Computed values

Within HSE06+D3, Sn2PtS4Se2 (space group No. 8) is found to have a mean spacing of the layers of 5.988 Å. A neutral Sc-site vacancy (site 2 of 3) in Y2Sc3InN6 (space group No. 5) (36-atom host supercell) was studied in HSE06 (remark: doubtful: the moment doesn't fit the electron count, so bands are partly filled on this k-mesh), where its calculated widest gap near the Fermi level equals 1.227 eV, its calculated gap between filled and empty levels equals 0.000 eV, its net spin moment of the cell equals 2.5 μB and its largest spin moment on one atom equals 0.418 μB.